DFT results

two-step thermal ALD of Rh on Rh(211), with a [RhCl(PF3)2]2 dose followed by a HCOOH dose, doses: 10 Pa for 2 s then 100 Pa for 10 s, with 5 s purges
functional: a mean-field microkinetic model on RPBE//rev-vdW-DF2 (worse than guessing on published processes)
remark: this model missed its lab check; every site acts as a step edge in the model; unlimited, CVD-like growth from an endless supply of gas; growth may be false, as it's under a layer whose volatility is assumed
net Rh gain per ALD cycle at a substrate temperature of 300 °C: 2.2 atoms/nm²

RhSi deposition by thermal ALD on (011)-oriented, silicon-terminated RhSi (isostructural with MnP, b < a < c) exposed to Rh(CH2CHCH2)(CO)2 and then SiH3Cl in each cycle, doses: 10 Pa for 2 s then 100 Pa for 10 s, with 5 s purges
functional: a mean-field microkinetic model on RPBE//rev-vdW-DF2 (worse than guessing on published processes)
remark: this model missed its lab check; growth from the precursor alone may be false; the model has no sink for the precursor's carbon, so any that stays limits growth; some by-products' volatility is assumed; unlimited, CVD-like growth from an endless supply of gas, off the film's composition, with solid C favoured
net Rh gain per ALD cycle at a substrate temperature of 300 °C: 8.2 atoms/nm²
net Si gain per ALD cycle at a substrate temperature of 300 °C: 0.42 atoms/nm²
net Rh gain per ALD cycle at a substrate temperature of 400 °C: 310 atoms/nm²
net Si gain per ALD cycle at a substrate temperature of 400 °C: 9.1 atoms/nm²